Simulation summary

Ge(110), with one H on each top Ge atom, after adsorbing 0.7 HF per nm², 1.36 nm² cell
functional: rev-vdW-DF2//r2SCAN+rVV10
remark: a rebuilt layer, which a real surface needn't reach; r2SCAN+rVV10 missed its lab check on level shifts
shift of the vacuum level from the unmodified surface, relative to the potential deep in the slab: 0.42 eV

GaN(10-10), with one NH2 on each top Ga and one H on each top N, after adsorbing 4.1 HF per nm², 0.99 nm² cell
functional: HSE06//r2SCAN+rVV10
shift of the vacuum level from the unmodified surface, relative to the potential deep in the slab: -0.20 eV